Computed values

PBEsol gives rock-salt TlCl (Fm-3m) (+2% biaxial strain in the (110) plane) (remark: without LO-TO splitting) a top optical phonon of 78 cm-1. Experimentally, unstrained TlCl (CsCl type, Pm-3m) has a zone-centre TO phonon of 63.7 cm⁻¹. PBEsol gives Ga5Cu3Ru (I-4m2) (P = 5 GPa) (remark: doubtful) a density of states within about 0.2 eV of the Fermi level of 0.422 states/eV per atom. GAM predicts that PtIr5 (P4/mmm) has a volume of 14.6 Å³/atom. r2SCAN gives TiPt4Al3 (P4/mmm) an energy of formation of -1.01 eV/atom.